First-principles data

Compound; Space group; System; Functional; Remark; Result
Ag2CuAl4; #44; (0 1 0) surface plane, 7.7 Å thin film; HSE; doubtful: the cells may differ in a second way, such as a distortion that only some of them made, so their differences needn't come from the stated change; density of states within about 0.2 eV of the Fermi level 0.308 states/eV per atom
PtNi3Ge4; #6; Cu(Ni) (site 2 of 3), 16.7% Cu-doped; r²SCAN; -; density of states within about 0.4 eV of the Fermi level 0.323 states/eV per atom
GaAl2Te3; #12; -; MACE-MPA-0+D3(BJ) (machine-learned potential); -; lowest optical phonon at the zone centre (negative if imaginary) 35.64 cm⁻¹
Y2BiTe; R-3m; neutral Te vacancy, 28-atom cell, from the pure elements; GGA-PBEsol; -; defect formation energy 3.7 eV
KH2CoPO5; Pmn21; Ge substituting for P, 1 in 4; GGA-PBEsol; -; "net spin moment of the cell 13 μB; largest spin moment on one atom 2.666 μB"
Ga3Al2As3Sb2; #8; -; r²SCAN; -; hole mass (harmonic mean over directions) 0.157 m_e
Ca2HgSn; #225; (1 1 0) surface plane, 16.0 Å thin film; r2SCAN+SOC; -; surface energy 0.7 J/m²
Li2SrSe2; P-3m1; -; SG4; -; static permittivity 9
Zr3NbSi4C8; Pm; P substituting for C (site 1 of 8), 1 in 16; r²SCAN; -; density of states within about 0.4 eV of the Fermi level 0.260 states/eV per atom
MgRu2Ge2; I4/mmm; Os substituting for Ru, 1 in 10; r2SCAN+rVV10; -; density of states within about 0.4 eV of the Fermi level 0.344 states/eV per atom
Cs2PSe5; #2; -; r2SCAN+D3(BJ); -; "calculated widest gap near the Fermi level 1.818 eV; calculated gap between filled and empty levels 1.818 eV"
orthorhombic MgGeN2; -; Be(Ge), substituted fraction x = 1/8; r2SCAN50; -; "calculated gap between filled and empty levels 3.777 eV; net spin moment of the cell 2 μB; largest spin moment on one atom 0.532 μB"